Computed values

C40 chromium disilicide [P6_222]
functional: DFT-r2SCAN
calculated gap's slope with the logarithm of the volume: -0.43 eV
gap's slope with pressure: 2.0 meV per GPa
calculated least direct gap's slope with the logarithm of the volume: -1.20 eV

cubic RuTeSe [P2_13]
functional: r²SCAN+rVV10
calculated gap's slope with the logarithm of the volume: 1.31 eV
gap's slope with pressure: -9.6 meV per GPa
calculated least direct gap's slope with the logarithm of the volume: 0.82 eV